Calculated properties

We ran transition-state theory on optB88-vdW//r2SCAN+rVV10 on the reaction N-H* + MoO2Cl2 → N-MoO2Cl* + HCl at a full inhibitor layer of CF3C2H4SH (bound by CF3C2H4SH + NH2* → C3H4SF3* + NH3; 3.4 per nm²), less one molecule per cell, on amorphous Si₃N₄ surface with 4.3 NH₂ nm⁻² and 4.3 NH nm⁻² (at a gas pressure of 10 Pa, in a 1.16 nm² simulation cell) (remark: not checked against measurements; a lower path may exist; its edge-sharing tetrahedra may be unusually reactive; one patch of a glass that a learned potential made; the reference layer relaxed to a lower form; the slab has a lower form; with estimated vibrations) and found that its log10 of the net rate per site in s⁻¹, ignoring competing reactions (250 °C) is -2.5, its log10 of the net rate per site in s⁻¹, ignoring competing reactions (400 °C) is -2.1 and its log10 of the net rate per site in s⁻¹, ignoring competing reactions (550 °C) is -1.9.

When the gas-phase dissociative electron attachment e⁻ + SbEtCl2 → SbCl2 + C2H5⁻ is calculated with PBE0-D3(BJ)//ωB97X-D3(BJ) (remark: not checked against measurements), the thermochemical threshold energy at 0 K is 2.72 eV.

We ran r2SCAN+rVV10 on the reaction Y-O + HF → Y-F + H-O of one molecule with one Y-O bond in amorphous Y2O3 (at one 2.18 Å bond picked for a low product, with the attacked Y bonded to 6 O, and the leaving O to 3 Y at angles of 98° and 110° to the bond) (remark: this method missed its lab check on reaction energies; a learned potential made the glass; other bonds change too; the search is unsure in glasses with a metal; the molecule falls apart with no barrier; the attacked bond doesn't fully break) and found that its free energy of reaction (each gas at 1 bar, 25 °C) is -2.04 eV, its free energy of reaction (each gas at 1 bar, 400 °C) is -1.47 eV and its free energy of reaction (each gas at 1 bar, 900 °C) is -0.73 eV.

When the gas-phase reaction WCl5 + HOSiH2OSiH2OH → W(OSiH2OSiH2OH)Cl4 + HCl (second reactant: a molecular model of a pair of neighbouring silanols; surface modeled: silica) is calculated with ωB97X-D3(BJ), the activation entropy at 298 K and 1 bar (from separated reactants, doublet path) is -197.7 J/(mol K) and the zero-point contribution to the activation enthalpy (from separated reactants, doublet path) is -7.8 kJ/mol.